{"compound": "(110) MnMoV2 surface", "space_group": "#216", "system": "4.2-Å-thick slab", "method": "HSE06", "remark": "doubtful: it includes the strain energy of another functional's geometry", "surface formation energy [J/m2]": 3.06}
{"compound": "(110) Cu3Au surface", "space_group": "#47", "system": "8.6-Å-thick slab", "method": "r2SCAN", "surface formation energy [J/m2]": 1.29}
{"compound": "(010) magnesium orthogermanate surface", "space_group": "#55", "system": "13.5-Å-thick slab", "method": "rigid-ion Morse (force field)", "surface formation energy [J/m2]": 1.59}
{"compound": "Pb3Sn2SeTe4", "space_group": "I4/mmm", "system": "(110) surface, 12.6 Å film", "method": "HISS", "remark": "doubtful: it includes the strain energy of another functional's geometry", "surface formation energy [J/m2]": 0.13}
{"compound": "AuSn", "space_group": "P4/mmm", "system": "(110) surface, 4.9 Å film", "method": "PBEsol+D3(BJ)", "remark": "doubtful: it includes the strain energy of another functional's geometry", "surface formation energy [J/m2]": 0.98}
{"compound": "(010) SnPb4Se4Te surface", "space_group": "#8", "system": "4.3-Å-thick slab", "method": "r2SCAN", "surface formation energy [J/m2]": 0.21}
{"compound": "(100) VHfGe surface", "space_group": "#129", "system": "3.7-Å-thick slab", "method": "r2SCAN", "surface formation energy [J/m2]": 2.48}
{"compound": "(11-20) PtRhLa2P2 surface", "space_group": "#187", "system": "4.1-Å-thick slab", "method": "r2SCAN", "surface formation energy [J/m2]": 1.34}
{"compound": "(010) TaTiO4 surface", "space_group": "#13", "system": "11.3-Å-thick slab", "method": "r²SCAN+D3(BJ)-ATM", "remark": "doubtful: it includes the strain energy of another functional's geometry", "surface formation energy [J/m2]": 1.61}
{"compound": "(101) Cu2Pd3 surface", "space_group": "#123", "system": "10.8-Å-thick slab", "method": "PBEsol", "surface formation energy [J/m2]": 1.92}
{"compound": "(10-11) μ-phase Ni7Ta6 surface", "system": "8.2-Å-thick slab", "method": "PBEsol", "surface formation energy [J/m2]": 3.04}
{"compound": "(10-10) Cr2Mo surface", "space_group": "#194", "system": "4.1-Å-thick slab", "method": "PBEsol", "surface formation energy [J/m2]": 3.39}
{"compound": "(100) matlockite-type BaFI surface", "space_group": "#129", "system": "6.9-Å-thick slab", "method": "r2SCAN", "remark": "doubtful: it includes the strain energy of another functional's geometry", "surface formation energy [J/m2]": 0.39}
{"compound": "(110) MnCrV4 surface", "space_group": "#123", "system": "8.1-Å-thick slab", "method": "r2SCAN", "surface formation energy [J/m2]": 3.07}
{"compound": "(11-20) Al4Cu2Ni3Pt surface", "space_group": "#156", "system": "4.0-Å-thick slab", "method": "PET-OMat-S (machine-learned potential)", "surface formation energy [J/m2]": 1.43}
{"compound": "(10-11) W3V4Ti2 surface", "space_group": "#164", "system": "10.2-Å-thick slab", "method": "MACE-MPA-0 (machine-learned potential)", "surface formation energy [J/m2]": 2.61}
{"compound": "(100) B-type lutetium oxide surface", "system": "4.5-Å-thick slab", "method": "r²SCAN+D3(BJ)-ATM", "surface formation energy [J/m2]": 1.62}
{"compound": "(010) CuYBaSe3 surface", "space_group": "#11", "system": "4.1-Å-thick slab", "method": "r2SCAN", "surface formation energy [J/m2]": 0.55}
{"compound": "(0001) Pt2Rh7 surface", "space_group": "#162", "system": "19.8-Å-thick slab", "method": "mBEEF", "remark": "doubtful: it includes the strain energy of another functional's geometry", "surface formation energy [J/m2]": 2.20}
{"compound": "(10-10) AlPtU surface", "space_group": "#189", "system": "11.9-Å-thick slab", "method": "PBEsol", "surface formation energy [J/m2]": 1.90}
{"compound": "(001) ordered Hf0.5Ti0.5N surface", "space_group": "#141", "system": "4.4-Å-thick slab", "method": "PET-OMat-S (machine-learned potential)", "surface formation energy [J/m2]": 1.19}
{"compound": "(100) Al6GaAg2 surface", "space_group": "#12", "system": "12.7-Å-thick slab", "method": "PET-MAD-S 1.6 (machine-learned potential)", "remark": "doubtful", "surface formation energy [J/m2]": 1.11}
{"compound": "(110) GaZr2Y surface", "space_group": "#63", "system": "4.2-Å-thick slab", "method": "LDA", "remark": "doubtful: it includes the strain energy of another functional's geometry", "surface formation energy [J/m2]": 1.71}
{"compound": "(100) Zn2Pd5Mg surface", "space_group": "#139", "system": "4.1-Å-thick slab", "method": "PET-OMAD-S (machine-learned potential)", "surface formation energy [J/m2]": 1.54}